Simulation summary

1. V7Mo2 (space group C2/m), (001) surface, 8.5 Å film: SCAN+rVV10 (remark: doubtful: it includes the strain energy of another functional's geometry) surface energy per unit area 3.19 J/m^2